Simulation summary

r²SCAN+rVV10 gives hexagonal Ca2Zn2I (space group P6_3/mmc) a ρ_calc of 4.14 g/cc, an energy relative to competing phases of -16 meV/atom, a cohesive energy of 2.61 eV per atom and a density of states at the Fermi level of 0.44 per eV per atom. When SbPO4 (P21/m) is measured, the density is 4.45 g/cm³ (X-ray density). r²SCAN+rVV10 predicts that monoclinic antimony phosphate (space group P2_1/m) has a ρ_calc of 4.46 g/cc, an energy relative to competing phases of -73 meV/atom and a cohesive energy of 5.02 eV per atom. hybrid DFT (HSE06) predicts that rhombohedral NaLiSb2Te4 (space group R-3m) has a calculated smallest direct band-gap energy Eg,dir of 1.33 eV. r²SCAN+rVV10 gives monoclinic RbAuP (space group C2/m) a formation energy from the elements of -0.5 eV per atom.